{"formula": "zinc blende ZnO co-doped with 16.7% Li and 16.7% Al on the cation sites", "case": "stress-free, one quasi-random Zn32Li8Al8O48 cell", "xc": "r²SCAN+rVV10", "effective CN of O": 3.7, "mean bond distance of O to its bonded neighbours [Å]": 1.908}
{"formula": "Hf0.5Zr0.5O2 in the centrosymmetric orthorhombic Pbcn structure with tantalum substituting for 12.5% of the cations and nitrogen for 6.25% of the anions", "case": "stress-free, one quasi-random Hf14Zr14Ta4O60N4 cell", "xc": "r²SCAN+rVV10", "effective CN of O": 2.9, "mean bond distance of O to its bonded neighbours [Å]": 2.082, "effective CN of N": 2.6, "mean bond distance of N to its bonded neighbours [Å]": 2.001}
{"formula": "layered hexagonal (held flat) Zn0.67Mg0.33O with Y on 12.5% of the cation sites and compensating vacancies on 6.25% of the cation sites", "case": "stress-free, one quasi-random Zn23Mg16Y6O48 cell", "xc": "r²SCAN+rVV10", "effective CN of O": 4.3, "mean bond distance of O to its bonded neighbours [Å]": 2.052}
{"formula": "monoclinic (P21/c) ZrO2 with Sc on 12.5% of the cation sites and Mo on 6.25% of the cation sites", "case": "stress-free, one quasi-random Zr26Sc4Mo2O64 cell", "xc": "r²SCAN+rVV10", "effective CN of O": 3.3, "mean bond distance of O to its bonded neighbours [Å]": 2.120}
{"formula": "monoclinic P21/c Hf0.75Zr0.25O2 with 12.5% cation-site Y doping and 3.12% of O sites vacant for charge compensation", "case": "stress-free, one quasi-random Hf21Zr7Y4O62 cell", "xc": "r²SCAN+rVV10", "effective CN of O": 3.4, "mean bond distance of O to its bonded neighbours [Å]": 2.137}
{"formula": "antipolar orthorhombic ZrO2 (space group Pbca) in which lanthanum and scandium substitute for 6.25% and 6.25% of the cations, respectively, and 3.12% of the oxygen sites are left empty to compensate", "case": "stress-free, one quasi-random Zr28La2Sc2O62 cell", "xc": "r²SCAN+rVV10", "effective CN of O": 3.3, "mean bond distance of O to its bonded neighbours [Å]": 2.147}
{"formula": "polar orthorhombic HfO2 (space group Pca2_1) with 9.38% of the cations replaced by La and 9.38% by V", "case": "stress-free, one quasi-random Hf26La3V3O64 cell", "xc": "r²SCAN+rVV10", "remark": "the polar phase is strongly distorted", "effective CN of O": 2.9, "mean bond distance of O to its bonded neighbours [Å]": 2.074}
{"formula": "antipolar Hf0.5Zr0.5O2 (orthorhombic, Pbca, No. 61) with site occupancies of 3.12% Y (cation) and 1.56% H (anion)", "case": "stress-free, one quasi-random Zr16Hf15YO63H cell", "xc": "r²SCAN+rVV10", "effective CN of O": 3.4, "mean bond distance of O to its bonded neighbours [Å]": 2.141, "effective CN of H": 3.0, "mean bond distance of H to its bonded neighbours [Å]": 2.156}
{"formula": "terbium-doped Hf0.5Zr0.5O2, antipolar orthorhombic phase (Pbca), 6.25% of cation sites doped, 1.56% of oxygen sites vacant as compensation", "case": "stress-free, one quasi-random Hf15Zr15Tb2O63 cell", "xc": "r²SCAN+rVV10", "effective CN of O": 3.4, "mean bond distance of O to its bonded neighbours [Å]": 2.143}
{"formula": "polar orthorhombic ZrO2 (space group Pca2_1) with 3.12% of the cations replaced by Ge and 3.12% by Ce", "case": "stress-free, one quasi-random Zr30GeCeO64 cell", "xc": "r²SCAN+rVV10", "effective CN of O": 3.3, "mean bond distance of O to its bonded neighbours [Å]": 2.135}
{"formula": "monoclinic P21/c Hf0.5Zr0.5O2 with 6.25% cation-site Sr doping and 3.12% of O sites vacant for charge compensation", "case": "clamped to the polar phase's (001) plane at +2% biaxial strain, in its own lowest orientation, one quasi-random Hf15Zr15Sr2O62 cell", "xc": "r²SCAN+rVV10", "effective CN of O": 3.3, "mean bond distance of O to its bonded neighbours [Å]": 2.131}
{"formula": "polar Pca2₁ Hf0.5Zr0.5O2 containing Tb on 18.8% of cation sites together with compensating O-site vacancies on 4.69% of O sites", "case": "stress-free, one quasi-random Hf13Zr13Tb6O61 cell", "xc": "r²SCAN+rVV10", "remark": "the polar phase is strongly distorted; a more distorted form of the stress-free polar phase is lower", "effective CN of O": 3.3, "mean bond distance of O to its bonded neighbours [Å]": 2.151}
{"formula": "non-polar orthorhombic (Pbcn) HfO2 with Ba on 6.25% of the cation sites and Mo on 6.25% of the cation sites", "case": "stress-free, one quasi-random Hf28Ba2Mo2O64 cell", "xc": "r²SCAN+rVV10", "effective CN of O": 2.7, "mean bond distance of O to its bonded neighbours [Å]": 2.064}
{"formula": "Hf0.5Zr0.5O2 (Pbcn, SG 60) with tin at 6.25% of cation sites", "case": "clamped to the polar phase's (111) plane at +2% biaxial strain, in its own lowest orientation, one quasi-random Hf15Zr15Sn2O64 cell", "xc": "r²SCAN+rVV10", "effective CN of O": 2.9, "mean bond distance of O to its bonded neighbours [Å]": 2.095}
{"formula": "lanthanum-doped Hf0.25Zr0.75O2, antipolar orthorhombic phase (Pbca), 6.25% of cation sites doped, 1.56% of oxygen sites vacant as compensation", "case": "stress-free, one quasi-random Zr23Hf7La2O63 cell", "xc": "r²SCAN+rVV10", "effective CN of O": 3.4, "mean bond distance of O to its bonded neighbours [Å]": 2.148}